Calculated properties

At the r2SCAN+rVV10 + transition-state theory with a kT/h prefactor level, an O vacancy near an interface of the HfO2/SiO2/Si(110) stack (0.4 Å into the amorphous SiO2 from interface 3, the second interface of SiO2 with HfO2, total charge 0, reaction: Si-Si + H2 → Si-H + H-Si) (remark: one path at one site in one model; the reactants have a lower arrangement; not checked against measurements) shows a base-10 logarithm of the zero-point-corrected forward rate in s⁻¹ at 125 °C of -14.0 and a base-10 logarithm of the zero-point-corrected forward rate in s⁻¹ at 400 °C of -2.8.
At the HSE06 + transition-state theory with a kT/h prefactor level, a Ga dangling bond back-bonded to three N atoms near the interface of SiO2 on the polar faces of GaN (0.7 Å into the GaN from interface 1, the Ga face, (0001), of GaN against SiO2, total charge 0, reaction: Ga• + NH3 → Ga-NH2 + H) (remark: one path at one site in one model; the dangling bond's spin starts on another atom; the released atom ends up bonded, not free; only one step of a longer route, starting from an intermediate; not checked against measurements) shows a base-10 logarithm of the zero-point-corrected forward rate in s⁻¹ at 125 °C of -4.0, a base-10 logarithm of the zero-point-corrected forward rate in s⁻¹ at 400 °C of 3.1, a decadic logarithm of the ZPVE-corrected rate constant of the reverse reaction in s⁻¹ at 125 °C of 10.1 and a decadic logarithm of the ZPVE-corrected rate constant of the reverse reaction in s⁻¹ at 400 °C of 11.5.
According to r2SCAN + transition-state theory with a kT/h prefactor, an As dangling bond backed by two Ga and one As, near the Al2O3/As-terminated GaAs(001) interface (1.6 Å into the GaAs from interface 2, the lower As-terminated (001) face of GaAs against Al2O3, total charge +1, reaction: As-H + H on an anion → bare As + H2) (remark: one path at one site in one model; the bonds that change differ from those named; an end point may not be fully relaxed; more than one step, with one saddle converged; not checked against measurements) has a base-10 logarithm of the zero-point-corrected forward rate in s⁻¹ at 125 °C of 5.7 and a base-10 logarithm of the zero-point-corrected forward rate in s⁻¹ at 400 °C of 8.9.
At the RPBE + transition-state theory with a kT/h prefactor level, a non-defective Al–O bond near the amorphous Al2O3/1L-MoS2 interface (2.1 Å into the amorphous Al2O3 from interface 1, total charge 0, reaction: among the atoms of Al-O + HF, a step that breaks Al-O, Al-O, Al-O and O-H and forms Al-O, Al-O and O-H) (remark: one path at one site in one model; a more direct path may be much lower; may include a change elsewhere in the stack; not checked against measurements) shows a base-10 logarithm of the zero-point-corrected forward rate in s⁻¹ at 125 °C of 7.9, a base-10 logarithm of the zero-point-corrected forward rate in s⁻¹ at 400 °C of 10.2, a decadic logarithm of the ZPVE-corrected rate constant of the reverse reaction in s⁻¹ at 125 °C of 3.9 and a decadic logarithm of the ZPVE-corrected rate constant of the reverse reaction in s⁻¹ at 400 °C of 7.8.
At the HSE06 + transition-state theory with a kT/h prefactor level, a regular O atom near the interface of SiO2 on the polar faces of 4H-SiC (0.9 Å into the amorphous SiO2 from interface 1, the Si face, (0001), of 4H-SiC against SiO2, total charge +1, reaction: H in a bond of the channel → H on the interface's O) (remark: one path at one site in one model; the reactants have a lower arrangement; not checked against measurements) shows a base-10 logarithm of the zero-point-corrected forward rate in s⁻¹ at 125 °C of 8.8 and a base-10 logarithm of the zero-point-corrected forward rate in s⁻¹ at 400 °C of 10.7.
According to RPBE + transition-state theory with a kT/h prefactor, oxygen vacancy near the Al2O3/Si(001) interface (2.8 Å into the amorphous Al2O3 from interface 1, the upper (001) face of Si against Al2O3, total charge 0, reaction: the O vacancy + H2 → 2 H on its cations) (remark: one path at one site in one model; not checked against measurements) has a base-10 logarithm of the zero-point-corrected forward rate in s⁻¹ at 125 °C of 3.1, a base-10 logarithm of the zero-point-corrected forward rate in s⁻¹ at 400 °C of 7.3, a decadic logarithm of the ZPVE-corrected rate constant of the reverse reaction in s⁻¹ at 125 °C of -8.4 and a decadic logarithm of the ZPVE-corrected rate constant of the reverse reaction in s⁻¹ at 400 °C of 0.6.
According to HSE06+D3(BJ) + transition-state theory with a kT/h prefactor, an O vacancy near the interface of amorphous SiO2 on monolayer MoS2 (4.5 Å into the amorphous SiO2 from interface 1, total charge +1, reaction: Si-H-Si → Si-Si + H on a nearby anion) (remark: one path at one site in one model; not checked against measurements) has a base-10 logarithm of the zero-point-corrected forward rate in s⁻¹ at 125 °C of -12.0 and a base-10 logarithm of the zero-point-corrected forward rate in s⁻¹ at 400 °C of -1.6.
According to RPBE + transition-state theory with a kT/h prefactor, an O dangling bond (backbond to one Si) near the SiO2/strained-Si0.5Ge0.5(001) interface, Si0.5Ge0.5 strained to Si (5.3 Å into the amorphous SiO2 from interface 1, total charge 0, reaction: O-H → bare O + H on a nearby anion) (remark: one path at one site in one model; not checked against measurements) has a base-10 logarithm of the zero-point-corrected forward rate in s⁻¹ at 125 °C of -20.0, a base-10 logarithm of the zero-point-corrected forward rate in s⁻¹ at 400 °C of -6.3, a decadic logarithm of the ZPVE-corrected rate constant of the reverse reaction in s⁻¹ at 125 °C of 9.1 and a decadic logarithm of the ZPVE-corrected rate constant of the reverse reaction in s⁻¹ at 400 °C of 10.9.
According to HSE06 + transition-state theory with a kT/h prefactor, a Si dangling bond (backed by two Si and one Ge, a model of the Pb1 centre) near the interface of SiO2 on Si0.75Ge0.25(001) strained to Si (1.0 Å into the Si0.75Ge0.25 from interface 1, total charge 0, reaction: Si-H → H in one of that atom's back bonds) (remark: one path at one site in one model; this method missed its lab check) has a base-10 logarithm of the zero-point-corrected forward rate in s⁻¹ at 125 °C of -11.5 and a base-10 logarithm of the zero-point-corrected forward rate in s⁻¹ at 400 °C of -1.3.